Computed values

Formula	Symmetry	Functional	Result
cubic BaTc4Sb12	Im-3	r²SCAN	volume 25 Å³ per atom
orthorhombic SrBiO2Br	Cmcm	r²SCAN+rVV10	bulk modulus 47 GPa; shear modulus 25 GPa; Young's modulus 65 GPa